First-principles data

When MgBeGe2P4 (I-4) is calculated with HSE (remark: doubtful: it includes the strain energy of another functional's geometry), the formation enthalpy is -0.3 eV atom⁻¹.

When grossite monocalcium dialuminate is calculated with mBEEF, the formation enthalpy is -3.4 eV atom⁻¹. Experimentally, CaAl4O7 (C2/c) has a formation enthalpy of -950.7 kcal/mol (298 K).

When BaScHg2Al2 (P-3m1) is calculated with GGA-PBEsol, the density of states N(E) averaged over approximately EF ± 0.2 eV is 0.536 states/eV per atom, the G_VRH is 36.14 GPa, the Young's modulus (Voigt–Reuss–Hill average) is 89.71 GPa, the elastic stiffness coefficient c11 is 130.7 GPa, the elastic stiffness coefficient c12 is 43.61 GPa and the elastic stiffness coefficient c13 is 25.88 GPa.

We ran HSE on ordered In0.5Ga0.5P0.5Sb0.5 (Pmm2) (+3% strain along [100], no Poisson relaxation) and found that its computed band gap is 0.5 eV.

We ran GGA-PBEsol on LiAuTe (F-43m) and found that its average volume per atom is 22 Å³ per atom.

When ordered Cd0.5Hg0.5Se0.5Te0.5 (Pm) (uniaxially strained by -0.8% along [001]) is calculated with r²SCAN, the lowest q = 0 optical phonon frequency ν_opt (minus sign if imaginary) is 16.71 cm-1.

When ordered Ge0.75Si0.25 (P-4m2) is calculated with GGA-PBEsol, the computed band gap is 0.2 eV.

When NbPdSi (Pnma) is calculated with GGA-PBEsol, the formation enthalpy is -0.8 eV atom⁻¹.

When ordered In0.25Ga0.25Al0.5N (I-42m) is calculated with GGA-PBEsol, the lowest q = 0 optical phonon frequency ν_opt (minus sign if imaginary) is 173.0 cm-1.

When CaScAu2Ga2 (P-3m1) is calculated with r²SCAN, the cell parameter a is 4.473 Å, the c-axis length is 6.968 Å, the ρ is 8.505 g/cc, the nearest-neighbor distance averaged over all atoms is 2.761 Å, the minimum first-shell distance around Sc is 2.960 Å and the maximum distance from Sc to its first-shell neighbors is 2.971 Å.

We ran rigid-ion Morse (force field) on MgZn3O4 (Cmmm) (-3.6% uniaxial strain along [100], other dimensions held) and found that its strain energy is 13.64 meV per atom and its uniaxial stress (+ tensile, − compressive) is -13.88 GPa.

When tungsten(V) oxytrichloride (Cmcm) is calculated with r²SCAN+rVV10 (remark: doubtful: two programs disagree under rVV10), the cell parameter a is 12.04 Å.